First-principles data

At the r²SCAN level, the (11-20) surface of InBP2 [R3m] (3.6 Å film) shows a specific surface energy of 0.15 J/m^2.

According to PBEsol, tetragonal O3SZn4(100) surface [I-42m, No. 121] (film 9.6 angstroms in thickness) has a specific surface energy of 1.60 J/m^2.

At the r²SCAN level, the (110) surface of Sc5In4Ga [P4/mmm] (9.0 Å film) shows a specific surface energy of 1.05 J/m^2.

At the PET-OMat-S (machine-learned potential) level, tetragonal SiTe4Tl2Zn(100) surface [I-42m, No. 121] (film 16.7 angstroms in thickness) shows a specific surface energy of 0.11 J/m^2.

According to HISS, the (10-10) surface of Sc3ZnAl3Ge2 [P-62m] (17.6 Å film) (remark: doubtful: it includes the strain energy of another functional's geometry) has a specific surface energy of 1.20 J/m^2.

At the r²SCAN+SOC level, rhombohedral AuCsF6(11-20) surface [R-3, No. 148] (film 4.0 angstroms in thickness) (remark: doubtful: it includes the strain energy of another functional's geometry) shows a specific surface energy of 0.11 J/m^2.

According to LDA, tetragonal AsNiZn(001) surface [P4/nmm, No. 129] (film 22.1 angstroms in thickness) (remark: doubtful: it includes the strain energy of another functional's geometry) has a specific surface energy of 1.13 J/m^2.

According to PET-OMat-S (machine-learned potential), tetragonal Ni4Pd3Pt(100) surface [I4/mmm, No. 139] (film 5.7 angstroms in thickness) has a specific surface energy of 1.86 J/m^2.

According to r²SCAN, tetragonal AgHfZr2(110) surface [P4/mmm, No. 123] (film 6.7 angstroms in thickness) has a specific surface energy of 1.78 J/m^2.

According to HSE06, orthorhombic AuInSr(100) surface [Pnma, No. 62] (film 3.8 angstroms in thickness) (remark: doubtful: it includes the strain energy of another functional's geometry) has a specific surface energy of 0.77 J/m^2.

According to LDA, monoclinic Bi4In5Sn2(100) surface [P2/m, No. 10] (film 8.3 angstroms in thickness) (remark: doubtful: it includes the strain energy of another functional's geometry) has a specific surface energy of 0.41 J/m^2.

At the HSE12s level, hexagonal AlCu3Nb2(10-10) surface [P63/mmc, No. 194] (film 4.3 angstroms in thickness) (remark: doubtful: it includes the strain energy of another functional's geometry) shows a specific surface energy of 1.94 J/m^2.